DFT results

## Mg2CdHgSe4 (space group I-42m)
PBEsol results
formation energy: -0.79 eV/atom